{"formula": "MnPd2PtO6 (manganese palladium platinum oxide)", "sg": "Cmmm, #65", "xc": "PBEsol+DMFT", "largest screened d-shell local moment in the paramagnetic phase [μB]": 4.793, "largest equal-time local magnetic moment of any d shell [μB]": 4.815}
{"formula": "TiRh2Zn intermetallic", "sg": "Fm-3m, #225", "xc": "PBEsol+DMFT", "largest screened d-shell local moment in the paramagnetic phase [μB]": 0.053, "largest equal-time local magnetic moment of any d shell [μB]": 1.544, "effective mass enhancement": 1.117}